Calculated properties

BaRuV2O8 (C2/m) by DFT (r2SCAN) => site moments (Ru) 1.12 μB
K3Sc2NpSe6 (C2/m, no. 12) by r2SCAN+rVV10 => site moments (Np) 3.69 μB
Ce2Sc2Si2O (I4/mmm, no. 139) by DFT (r2SCAN) => site moments (Sc) 0.11 μB
CsYb2F7 (Cmmm, no. 65) by DFT (r2SCAN) => site moments (Yb) 0.97 μB
BiU2O2 (I4/mmm, no. 139) by DFT (r2SCAN) => site moments (Bi) -0.19 μB, site moments (U) 2.06 μB, site moments (O) -0.05 μB